Br-substituted, OH-terminated amorphous InGaZnO4 (rearranged, 5.2 OH nm⁻² replaced), lateral cell area of 1.16 nm²
functional: r2SCAN+rVV10
remark: a rebuilt layer, which a real surface needn't reach; from a provisional projection; one patch of a glass that a learned potential made
initial mean ICOHP of intact In–O backbonds, surface In later bonded to 2 added Br: -3.37 eV
⟨ICOHP⟩ of intact In–O backbonds, after modification, surface In with 2 added Br: -3.71 eV